Computed values

a switching path (energies and Berry phases in r²SCAN) run on SmFeO3 in R3c finished: ideal switching field = 1.4 MV/cm